Simulation summary

amorphous InGaZnO4 cooled from the melt at 3 K/ps, O atom (bonded to 1 In, 1 Ga and 1 Zn; 3.55 Å from the defect) at an O vacancy (charge +2; the missing O was bonded to 2 Ga and 1 Zn; nearest metals Ga at 1.9 Å, Zn at 1.9 Å, Ga at 2.0 Å, Zn at 3.2 Å and Zn at 3.3 Å) by HSE06 on r2SCAN geometries (remark: such values missed their lab check; a learned potential made the glass) => quadrupole coupling C_Q of ¹⁷O 5.04 MHz
amorphous InGaZnO_x (In/Ga/Zn molar ratio 1/1/2), Zn atom (neighbours O at 1.94, 1.96, 2.01 and 2.17 Å; H at 1.83 Å; nearest metal Zn at 2.67 Å; 1.83 Å from the defect) at interstitial H (charge 0; as H on metal; nearest metals Zn at 1.8 Å, Zn at 1.8 Å, Ga at 2.5 Å, Zn at 2.9 Å and Zn at 3.0 Å) by LAK on r2SCAN geometries (remark: a learned potential made the glass; the structure isn't a minimum in HSE06; this form is never the stable one in HSE06) => net s spin on the atom (in its PAW sphere) -0.012 electrons, net p spin on the atom (in its PAW sphere) -0.005 electrons, net d spin on the atom (in its PAW sphere) 0.067 electrons
Al(N(CH3)2)Cl fragment adsorbed on the (111) surface of Al3Sc terminated by both aluminum and scandium by r2SCAN+rVV10//rev-vdW-DF2 (remark: the same calculation in rev-vdW-DF2 missed its lab check) => formation energy (against Al(s), CH4(g), NH3(g), HCl(g) and H2(g)) -0.73 eV
H-terminated Si0.5Ge0.5(100)-(2×1) (one H per dimer atom), reaction Si-H* + BuSH → Si-SBu* + H2 (BuSH = butanethiol), in-plane cell area 1.22 nm² by r2SCAN+rVV10 (remark: one random arrangement of the alloy) => H-H distance at the transition state (a bond that the reaction forms) 1.13 Å, S-Si distance at the transition state (a bond that the reaction forms) 2.41 Å, Si-H distance at the transition state (a bond that the reaction breaks) 1.69 Å, S-H distance at the transition state (a bond that the reaction breaks) 1.56 Å, lower bound on the transition state's imaginary frequency 1163 cm-1
SiMe2(NMe2)2 adsorbed on a free monolayer of MoS2, coverage 0.72 per nm², intact by r2SCAN+rVV10 (remark: not checked against measurements) => adsorption energy (negative if bound) -0.54 eV
GeH2(GeH3)–OH + HCl reaction in water (Ge–O cleavage, cluster model of Ge), 1 M pre-complexed etchant, +3 explicit H2O, associative route by r2SCAN-D4/SMD//B3LYP-D4 (remark: this method missed its lab check; no saddle was found, so a constrained structure stands in for it; in ωB97M-V/SMD it lies below a neighboring minimum, so is no barrier from that side) => Gibbs energy of the second transition state relative to the separated reactants (Ge-O breaks, 25 °C) 5.3 kJ/mol
bare anatase TiO2(101) slab, ordered monolayer of the thiol C12H23F3S (R-SH → RS* + H*, R = 12,12,12-trifluorododecyl, H* on a surface anion) by rev-vdW-DF2 (remark: not checked against measurements; a small difference, which magnifies errors; at one density or more, protons moved, so the layer isn't quite the equation's product) => reaction energy per added molecule (on going from 2.58 to 3.45 per nm², negative if favourable) -1.4 eV, reaction energy per added molecule (on going from 3.45 to 3.88 per nm², negative if favourable) -1.6 eV
single Cl-for-O substitution in amorphous-phase Ga2O3, O site, first-shell Ga at 1.86, 1.94, 2.05 and 2.08 Å in the undefected cell by HISS (remark: a learned potential made the glass; not checked against measurements; one site in one model; the ion has left its site, so it's more like an interstitial near a neutral vacancy; includes a lasting rearrangement of the glass; a lower form of another sort isn't counted) => transition level below conduction band (+1/-1) 0.39 eV